We ran DFT-r2SCAN on Sr2Ru2P2N (C2/m) and found that its permittivity at 633 nm (ε1) is 0.50 and its permittivity at 633 nm (ε2) is 13.
When Hf<sub>3</sub>Zr<sub>2</sub>TaN<sub>6</sub> (C2/m) is calculated with DFT-r2SCAN, the permittivity at 633 nm (ε1) is -19 and the permittivity at 633 nm (ε2) is 4.7.